Within HSE06-D3(BJ)//r²SCAN+rVV10, the reaction [C4H9S]* + MoO2Cl2 → Cl* + [C4H9S]MoO2Cl at a full inhibitor layer of butanethiol (bound by BuSH → C4H9S* + H*; 0.8 per nm²) on bare amorphous HfO2 surface (1.19 nm² surface unit cell) (remark: not checked against measurements; one patch of a glass that a learned potential made) is found to have a reaction energy (from the separated reactants to the separated products) of -0.18 eV.
Within RPBE//rev-vdW-DF2, CH2C(CH2)N* → CH2CN* + CH2* on Si-terminated NiSi2(111) (remark: not checked against measurements) is found to have a reaction energy (each species adsorbed separately) of 1.10 eV.